First-principles data

When AlBAs2 [No. 160] is calculated with CHGNet 0.3.0 (machine-learned potential) (remark: without LO-TO splitting), the highest optical phonon frequency at Γ is 501 cm⁻¹.
When CaMgGa3 [I-4m2] is calculated with DFT-PBEsol (remark: without LO-TO splitting), the highest optical phonon frequency at Γ is 263 cm⁻¹.